Calculated properties

## GaAl4N5 [I-4]
PET-MAD-S 1.6 (machine-learned potential) results
formation energy: -1.4 eV/atom

## HfZr2S2Se4 [P3m1]
r2SCAN+D3(BJ) results
V/N: 24 Å^3/atom